First-principles data

compound  space group  system  functional  remark  result  measured
trigonal AuPdSn₂  No. 164  -  PBE  without LO-TO splitting  highest Γ-point phonon frequency 167 1/cm  -
rhombohedral Cs₂SiCl₃I₃  No. 160  -  rSCAN  doubtful: it includes the strain energy of another functional's geometry  enthalpy of formation -1.4 eV per atom  -
PtCoNiSi6  Imm2  -  PBE  -  ρ_calc 6.298 g/cm3; average nearest-neighbor distance ⟨d_NN⟩ 2.348 Å; cell length a 3.886 Å; unit-cell parameter b 5.603 Å; c-axis lattice parameter 11.65 Å; average of the 8 shortest interatomic distances from the Pt site 2.491 Å  -
cubic SrCaSn₂O₆  No. 225  under an applied pressure of 7.5 GPa  r2SCAN  -  computed E_g (direct) 2.899 eV  -
hexagonal V₂SiN₂S₂  No. 187  biaxially strained by -2.4% in the (0001) plane, cell otherwise fixed  PBE  -  total energy per atom referenced to zero strain 23.27 meV per atom; average of the two in-plane principal stresses (tension taken as positive) -13.90 GPa  -
rhombohedral PdLiAl₄  No. 166  under an applied pressure of 7.5 GPa  PET-MAD-S 1.6 (machine-learned potential)  -  volume per atom 16 Å³ per atom  -
MoSeS  P-6m2  -  PET-MAD-S 1.6+D3(BJ) (machine-learned potential)  -  lowest q = 0 optical phonon frequency ν_opt (minus sign if imaginary) 13.69 1/cm  -
Ta2NbPO10  Amm2  -  PBE0  -  computed E_g (direct) 5.595 eV  -
tetragonal ZrWO₅  No. 107  -  PBEsol  -  ρ_calc 4.312 g/cm3; average nearest-neighbor distance ⟨d_NN⟩ 1.872 Å; cell length a 5.303 Å; c-axis lattice parameter 9.725 Å; average of the 5 shortest interatomic distances from the Zr site 2.022 Å  -
B1 sodium fluoride  -  -1% axial strain in the [110] direction  PBE  -  ρ_calc 2.709 g/cm3; average nearest-neighbor distance ⟨d_NN⟩ 2.340 Å; shortest Na–neighbor distance in the first coordination shell 2.340 Å; maximum first-shell bond length around sodium 2.351 Å; average transverse strain 0.242 %  unstrained NaF (villiaumite, cubic, Fm-3m): density = 2.79 g/cm³
trigonal CoCu₄O₅  No. 156  -  PET-OMat-S (machine-learned potential)  -  volume per atom 12 Å³ per atom  -
BO₂N  -  two-dimensional crystal  PBEsol  -  computed band-gap energy 0.2 eV  -